Calculated properties

BaFe₂SnO₆ [P4/mmm], in the PbFe₂SnO₆ lattice; r2SCAN; net magnetization 0.77 μ_B/atom
Ir₂Ni₂SiGe₃ [Pm]; PBEsol; a-axis length 5.419 Å; cell length b 3.464 Å; c lattice constant 5.953 Å; theoretical density 11.11 g/cm³; mean nearest-neighbour distance 2.370 Å; conventional unit-cell parameter β 90.25 deg
AgTlTe [Pnma]; HSE06; calculated band gap 1.03 eV
Lu₂PdGa₈ [P4/mmm]; r2SCAN; ΔH_f -0.51 eV per atom
selenium (Se) [C2/m]; LDA (VWN) (remark: doubtful); density of states within about 0.2 eV of the Fermi energy 0.185 states/eV per atom
antifluorite Li2S [Fm-3m], +3.6% biaxial strain in the (110) plane, other dimensions held; PBE0@PBE; calculated minimum direct band gap 5.488 eV
MoAl₁₂ [Im3̄], uniaxially strained by -1% along [111]; SevenNet-0 (machine-learned potential); strain-induced change in total energy 0.284 meV per atom; axial stress under uniaxial loading (tensile positive) -0.530 GPa
VSnSe₃S, nanosheet, +0.8% in-plane biaxial strain; PBEsol; density of states within about 0.2 eV of the Fermi energy 0.435 states/eV per atom; spin polarization near E_F 22.71 %; maximum atom-resolved spin moment 0.523 μB; strain-induced change in total energy 1.041 meV per atom; average in-plane stress (tensile positive) 0.528 N/m